DFT results

Q: What does r²SCAN give for Cl at the Σ7 (111) twist grain boundary in fcc Cu (sitting substitutionally on Cu positions, solute excess counted as 0.86 solute atoms per nm²) (remark: the solute changed the boundary's structure)?
A: The shortest Cl-Cu distance is 2.35 Å, the Bader charge of the Cl solute is -0.60 e and the expansion normal to the boundary, relative to the clean one is 0.03 Å.